{"compound": "Ti4CoNi", "space_group": "F-43m, no. 216", "method": "r²SCAN", "mean atomic volume [Å3/atom]": 14.7}